Simulation summary

Compound & System & Theory & Remark & in-plane (⊥ c) lattice thermal conductivity at 300 K [W/(m·K)] & Lattice contribution to the thermal conductivity in the c direction at 300 K [W/(m·K)] \\
\hline
4H-carborundum & substitutional Fe on the C site (FeC), 4H polytype, quasi-cubic (k) C site, charge +1, 1 unpaired electron, Fe relaxed off the site, like an interstitial beside a vacancy, no free-carrier scattering, 1e20 defects/cm³ & r2SCAN + T-matrix and Boltzmann transport & this method missed its lab check on dopants that give free carriers; the defect's scattering is probably a little low; leaves out scattering by the defect's spin or reorientation; may not be converged in the phonon mesh & 151 & 138 \\